compound; symmetry; case; theory; average volume per atom [A^3/atom]
HfSnPtTe6; P3m1; -; r2SCAN+D3(BJ); 29.4
CaTiCl5; C2/c; -; HISS; 27.0
WC-type ruthenium monoboride; -; -1.6% strain applied along the [11-20] axis; r²SCAN; 10.0
Nb3W6Ta2Mo; Immm; at p = 1.5 GPa; PBEsol; 16.2